Computed values

When the dissociation of adsorbed HCOOH into adsorbed HCOO and H on C$_{6}$H$_{6}$-precovered Mo(110) (1.7 C$_{6}$H$_{6}$ per nm²) (in-plane cell area 1.75 nm²) is calculated with optB88-vdW//rev-vdW-DF2 (remark: the same calculation in rev-vdW-DF2 missed its lab check on clean surfaces' barriers), the E$_{TS}$ − E$_{IS}$, with the adsorbed reactant as initial state is 0.59 eV and the reverse reaction barrier with respect to separately adsorbed products is 1.76 eV.
We ran r2SCAN meta-GGA on Ga on the Si site near the interface of SiO$_{2}$ on Si$_{3}$N$_{4}$ (interface 2, depth 1.1 Å into a-SiO$_{2}$, CN(N) = 1, CN(O) = 3) (remark: one site in one model; shallow levels aren't counted) and found that its equilibrium charge state over the entire bandgap of amorphous Si$_{3}$N$_{4}$ is -1 e.
When an O atom (bonded to 4 Zn; 3.25 Å from the defect) at an O vacancy (charge 0; the missing O was bonded to 1 In and 3 Zn; nearest metals Zn at 1.8 Å, Zn at 1.9 Å, In at 2.2 Å, Zn at 2.8 Å and Zn at 3.4 Å) in amorphous In-Zn-O with In:Zn = 1:3 is calculated with LAK on r2SCAN geometries (remark: such values missed their lab check; a learned potential made the glass), the nuclear quadrupole coupling constant C_Q of ¹⁷O is -1.45 MHz.
We ran LAK on r2SCAN geometries on a Ga atom (bonded to 4 O; 3.32 Å from the defect) at interstitial H (charge +1; as a hydroxyl; nearest metals Ga at 2.4 Å, Ga at 2.5 Å, In at 2.5 Å, Ga at 2.7 Å and Ga at 3.3 Å) in amorphous In-Ga-O with In:Ga = 1:5 (remark: such values missed their lab check; a learned potential made the glass; the sign means little, as η is near 1) and found that its gallium-71 quadrupolar coupling C_Q is 15.8 MHz.
We ran r2SCAN+rVV10 with HSE06 band edges on Nb$_{\mathrm{Al}}$ in tetragonal AlGaSb$_{2}$ (P$\bar{4}$m2, no. 115) (alloy with ordered site occupancies, growth conditions best suited to forming the defect, μ_Nb − μ_Nb(elemental) = -0.81 eV, μ_Al − μ_Al(elemental) = -0.37 eV) (remark: the defect may not keep this charge in a larger cell; not checked against measurements) and found that its formation energy (charge +2, Fermi level at VBM) is 2.73 eV.
We ran r2SCAN meta-GGA on the (112)[1-10] symmetric tilt grain boundary in C11b WSi2 (T = 0 K, tension along the boundary normal with fixed in-plane cell, 42-site bicrystal 4.5 Å wide at its narrowest, 14 Å boundary separation, cutoff 450 eV, ε referenced to the clean bicrystal's length) and found that its distance between the Si-W neighbours that the load stretches most (at the highest stress) is 3.28 Å, its radius of the largest void at peak stress, measured to the nearest nucleus is 2.5 Å and its maximum interatomic lateral slip at the point of maximum stress is 0.2 Å.
We ran transition-state theory on r2SCAN+rVV10 on a single palladium atom on the (100) face of iridium (remark: this method missed its lab check on barriers; the prefactor is assumed, and may be tenfold off) and found that its per-path rate constant for adatom exchange with a surface atom at 25 °C is 4.1e-12 s⁻¹, its per-path rate constant for adatom exchange with a surface atom at 100 °C is 2.5e-07 s⁻¹, its per-path rate constant for adatom exchange with a surface atom at 250 °C is 0.073 s⁻¹ and its per-path rate constant for adatom exchange with a surface atom at 400 °C is 78 s⁻¹.
We ran HSE06 hybrid DFT on Fe_Ga defect near the interface between amorphous Al$_{2}$O$_{3}$ and the amorphous InGa$_{3}$Zn$_{2}$O$_{8}$ beneath it (0.4 Å from interface 1 in a-InGa$_{3}$Zn$_{2}$O$_{8}$, coordinated by 4 O) (remark: one site in one model; this method missed its lab check) and found that its isotropic Fe-57 hyperfine coupling constant of the atom with the largest spin density, charge state +1 is -18.2 MHz.